Simulation summary

| compound | symmetry | case | method | result |
|---|---|---|---|---|
| monoclinic W3Ge2Si4 | Cm | under biaxial strain of +0.75% in the (001) plane | r²SCAN | unit cell dimension a 8.631 Å; cell length b 3.274 Å; c-axis lattice parameter 9.739 Å; density 10.57 g/cc; mean NN distance 2.613 Å; minimum distance from Ge to its nearest neighbors 2.607 Å |
| GaAlN2 | P3m1 | +1.5% uniaxial strain along [1-100] | GGA-PBEsol | unit cell dimension a 3.178 Å; c-axis lattice parameter 5.082 Å; density 4.705 g/cc; mean NN distance 1.912 Å; minimum distance from Al to its nearest neighbors 1.900 Å; maximum distance from Al to its first-shell neighbors 1.917 Å |